{"formula": "the gas-phase dissociative ionization e⁻ + HfCl3(dmp) → HfCl2(dmp)⁺ + Cl + 2 e⁻", "case": "dmp: 3-dimethylaminopropyl", "xc": "ωB97M-V//ωB97X-D3(BJ)", "remark": "not checked against measurements", "thermodynamic threshold (T = 0 K) [eV]": 10.58}